| Formula | Space group | Theory | Elastic constant C11 [GPa] | Elastic constant C12 [GPa] | Elastic constant C44 [GPa] |
|---|---|---|---|---|---|
| Li₂CuSb | Fm-3m, No. 225 | PET-MAD-S 1.6 (machine-learned potential) | 28.75 | 51.66 | 50.51 |